Calculated properties

- Ag at the Σ5 (210)[001] symmetric tilt grain boundary in fcc Cu, substituting for Cu 1.7 Å from the boundary plane, one solute atom per 0.86 nm²: r2SCAN (remark: this method missed its lab check) energy change on moving the solute from a substitutional site in bulk Cu to the segregation site -0.37 eV
- Ti segregant at the Ta-terminated Cu(111)/WC-type TaN(0001) coincidence interface, solute coverage 1 atom per 0.66 nm², 4:3 coincidence cell, 30° rotation, TaN strained -0.6% and -0.6%: RPBE (remark: not checked against measurements; an idealized interface, with no sites tried inside the TaN) ΔE$_{seg}$ for the most stable segregation site, bulk Cu substitutional reference (negative = attractive) -0.36 eV
- Al at the coincidence interface of Cu(111) with Ti-terminated TiN(111), substituting on the most compressed Cu site, one solute atom per 0.66 nm², matched at 4:3 surface cells, rotated by 30°, TiN strained by -2.4% and -2.4%: r2SCAN (remark: not checked against measurements; an idealized interface, with no sites tried inside the TiN) energy change on moving the solute from a substitutional site in bulk Cu to the segregation site 0.00 eV
- Ru at the Cu/α-Al$_{2}$O$_{3}$ coincidence phase boundary, (111) plane of Cu against the Al-terminated (0001) plane of α-Al$_{2}$O$_{3}$, solute coverage 1 atom per 0.72 nm², 13:4 coincidence cell, 13.9° rotation, Al$_{2}$O$_{3}$ strained -4.2% and -4.2%: RPBE (remark: not checked against measurements; an idealized interface, with no sites tried inside the Al2O3; the cell's two interfaces act on each other across the thin layer) ΔE$_{seg}$ for the most stable segregation site, bulk Cu substitutional reference (negative = attractive) -0.15 eV